cubic Li₃Zn intermetallic [Fm-3m, cubic] by AM05 (remark: doubtful: it includes the strain energy of another functional's geometry) => formation enthalpy 0.0 eV atom⁻¹